- CaMg2S3 (P-3m1, trigonal): PET-MAD-S 1.6 (machine-learned potential) (remark: without LO-TO splitting) top optical phonon 377 cm-1
- MgHfSb (P4/nmm, tetragonal): MS-B86bl volume 22.7 Å³/atom
- Mg3Au2Ag3 (P-62m): SevenNet-0 (machine-learned potential) (remark: without LO-TO splitting) top optical phonon 226 cm-1
- ordered In0.25Ga0.5Al0.25Sb (P3m1, trigonal): r2SCAN (remark: without LO-TO splitting) top optical phonon 321 cm-1
- LiO (P-6m2), at 12 GPa: r2SCAN lattice thermal conductivity across the c axis at 300 K 17.75 W/(m K)
- KIBr2 (R-3m, rhombohedral): PBEsol lowest optical phonon at the zone centre (negative if imaginary) 52.74 cm⁻¹, mean electronic relative permittivity 3.041, long-wavelength refractive index (mean over directions) 1.744, birefringence (extraordinary less ordinary index) 0.682
- Hf2SnSe6 (P-3m1, trigonal), biaxial ε∥ = +0.5%, (0001) plane: LDA volume 24.0 Å³/atom
- ordered LiNbSe1.5S0.5 (P3m1, trigonal): PBEsol mean electron mass 0.50 m_e